[HSEsol] rhombohedral gallium yttrium nitride Ga4Y3N7 (space group #160): calculated lowest direct bandgap = 1.866 eV, harmonic mean of the directional hole effective masses = 0.581 m_e